DFT results

With LAK + Landauer transport, we obtain for Ta at the Σ19 symmetric tilt GB in fcc Cu with boundary plane (331) and tilt axis [1-10] (substitutional solute on the Cu site, 0.9 atoms nm⁻²) (remark: the same calculation in r2SCAN missed its lab check on pure metals' clean boundaries; may not be converged) an excess specific resistance relative to the clean boundary of 0.193 fΩ m², an areal resistance of 0.456 fΩ m², a mean electron reflection probability of 34.5 % and a Landauer conductance per unit area of 0.7553 ×10¹⁵ S/m².

With LAK + Landauer transport, we obtain for Zn solute at the Σ9 (221)[1-10] STGB in fcc Rh (substitutional solute on the Rh site, 1.15 atoms nm⁻²) (remark: the same calculation in r2SCAN missed its lab check on pure metals' clean boundaries; may not be converged) an excess specific resistance relative to the clean boundary of 0.048 fΩ m², an areal resistance of 0.444 fΩ m², a mean electron reflection probability of 50.2 % and a Landauer conductance per unit area of 1.131 ×10¹⁵ S/m².

Calculations on silicon at the Σ17 (530) symmetric grain boundary with tilt axis [001] in body-centred cubic tungsten (interstitial dopant, areal concentration 3.42×10¹⁸ m⁻²) with r2SCAN + Landauer transport (remark: this method missed its lab check on pure metals' clean boundaries; the solute changed the boundary's structure; the functionals differ widely on the added resistance; may not be converged) yield an excess specific resistance relative to the clean boundary of -0.030 fΩ m², an areal resistance of 1.51 fΩ m², a mean electron reflection probability of 56.0 % and a Landauer conductance per unit area of 0.3699 ×10¹⁵ S/m².

Calculations on the B_Si substitutional defect at the (111) twin boundary of MnP-type NiSi (solute coverage 2.63 atoms/nm²) with LAK + Landauer transport (remark: the same calculation in r2SCAN missed its lab check on pure metals' clean boundaries; may not be converged) yield an excess specific resistance relative to the clean boundary of -0.030 fΩ m², an areal resistance of 1.60 fΩ m², a mean electron reflection probability of 49.3 % and a Landauer conductance per unit area of 0.3079 ×10¹⁵ S/m².

With PBEsol + Landauer transport, we obtain for W substituting for Sc at the Σ3 (112)[1-10] symmetric tilt grain boundary in L12 Al3Sc (0.61 solute atoms per nm²) (remark: the same calculation in r2SCAN missed its lab check on pure metals' clean boundaries; may not be converged) an excess specific resistance relative to the clean boundary of 0.12 fΩ m², an areal resistance of 1.85 fΩ m², a mean electron reflection probability of 51.1 % and a Landauer conductance per unit area of 0.2758 ×10¹⁵ S/m².

Calculations on Mn at the Σ7(321)[-111] symmetric tilt GB in bcc Mo (substitutional solute on the Mo site, 1.08 atoms nm⁻²) with PBEsol + Landauer transport (remark: the same calculation in r2SCAN missed its lab check on pure metals' clean boundaries; the functionals differ widely on the added resistance; what a magnetic solute adds depends strongly on the functional; the functionals differ on the solute's moment; may not be converged) yield an excess specific resistance relative to the clean boundary of 0.019 fΩ m², an areal resistance of 0.757 fΩ m², a mean electron reflection probability of 48.3 % and a Landauer conductance per unit area of 0.6375 ×10¹⁵ S/m².

With PBEsol + Landauer transport, we obtain for the Ti impurity in a Σ5(001) twist boundary of FCC Ir (substitutional solute on the Ir site, 2.71 atoms nm⁻²) (remark: the same calculation in r2SCAN missed its lab check on pure metals' clean boundaries; may not be converged) an excess specific resistance relative to the clean boundary of 0.155 fΩ m², an areal resistance of 0.756 fΩ m², a mean electron reflection probability of 60.7 % and a Landauer conductance per unit area of 0.8023 ×10¹⁵ S/m².

Calculations on titanium at a coherent Σ3 (111)[1-10] twin boundary in face-centered cubic aluminum (substitutional solute on the Al site, 2.89 atoms nm⁻²) with r2SCAN + Landauer transport (remark: this method missed its lab check on pure metals' clean boundaries; the solute hardly binds there; the solute's site lies off the boundary plane; may not be converged) yield an excess specific resistance relative to the clean boundary of 0.332 fΩ m², an areal resistance of 0.468 fΩ m², a mean electron reflection probability of 39.6 % and a Landauer conductance per unit area of 0.8454 ×10¹⁵ S/m².

Calculations on Co substituting for Ni at the Σ3 (111)[1-10] symmetric tilt grain boundary in CsCl-type NiAl (7.04 solute atoms per nm²) with LDA + Landauer transport (remark: the same calculation in r2SCAN missed its lab check on pure metals' clean boundaries; what a magnetic solute adds depends strongly on the functional; the functionals differ on the solute's moment; may not be converged; its magnetic state is unsure) yield an excess specific resistance relative to the clean boundary of 0.231 fΩ m², an areal resistance of 0.909 fΩ m², a mean electron reflection probability of 49.7 % and a Landauer conductance per unit area of 0.5463 ×10¹⁵ S/m².

Calculations on Mg in place of Ti at the (131) twin boundary in C54-phase TiSi2 (areal solute density 2.74 atoms/nm², lattice parameters ordered a < b < c) with PBEsol + Landauer transport (remark: the same calculation in r2SCAN missed its lab check on pure metals' clean boundaries; may not be converged) yield an excess specific resistance relative to the clean boundary of 0.22 fΩ m², an areal resistance of 2.14 fΩ m², a mean electron reflection probability of 57.1 % and a Landauer conductance per unit area of 0.2669 ×10¹⁵ S/m².

With LAK + Landauer transport, we obtain for RuAl (CsCl structure) Σ3 (111)[1-10] STGB containing Mg substituted for Al (solute coverage 1.62 atoms/nm²) (remark: the same calculation in r2SCAN missed its lab check on pure metals' clean boundaries; may not be converged) an excess specific resistance relative to the clean boundary of -0.12 fΩ m², an areal resistance of 1.41 fΩ m², a mean electron reflection probability of 66.1 % and a Landauer conductance per unit area of 0.4700 ×10¹⁵ S/m².

Calculations on Sn at the symmetric tilt GB in hcp Ru with boundary plane (10-13) and tilt axis [1-210] (substitutional solute on the Ru site, 1.5 atoms nm⁻²) with LAK + Landauer transport (remark: the same calculation in r2SCAN missed its lab check on pure metals' clean boundaries; may not be converged) yield an excess specific resistance relative to the clean boundary of 0.121 fΩ m², an areal resistance of 0.440 fΩ m², a mean electron reflection probability of 43.8 % and a Landauer conductance per unit area of 0.9954 ×10¹⁵ S/m².

With r2SCAN + Landauer transport, we obtain for Ag substituting for Al at the (112)[1-10] symmetric tilt grain boundary in θ-CuAl2 (solute coverage 1.21 atoms/nm²) (remark: this method missed its lab check on pure metals' clean boundaries; may include another fault beside the boundary; a lower structure may exist; may not be converged) an excess specific resistance relative to the clean boundary of 0.022 fΩ m², an areal resistance of 0.610 fΩ m², a mean electron reflection probability of 37.7 % and a Landauer conductance per unit area of 0.6188 ×10¹⁵ S/m².